DFT results

crystal; case; theory; density of states within about 0.4 eV of the Fermi energy [states/eV per atom]
tetragonal Cu3AsS4; Te incorporated on the As sublattice, site fraction 1/5; TM; 0.316